Computed values

With r2SCAN+U, we obtain for Ba₃CrSn₂O₉ (C2/m) a bulk modulus B of 162 GPa.

Calculations on Ti₄N₃S (P6₃/mmc) with r²SCAN yield a bulk modulus B of 241 GPa.